First-principles data

[transition-state theory on optB88-vdW//r2SCAN+rVV10 (no better than guessing on published processes)] bare Cu(111) versus amorphous Si3N4 with 4.3 NH2 and 4.3 NH per nm², initial uptake of HfCl4 after the inhibitor pivalic acid (100 Pa; a layer with a one-molecule gap in each cell wherever it stays), precursor at 10 Pa (remark: r2SCAN+rVV10 missed its lab check on sticking probabilities; first steps on ideal surfaces, not a film's selectivity; one patch of a glass that a learned potential made; the slab has a lower form; this approach missed its lab check on selectivity; uptake on Cu(111) is rough; uptake on Si3N4 is rough): log10[uptake rate on Cu(111) / uptake rate on Si3N4] at 250 °C = 10.5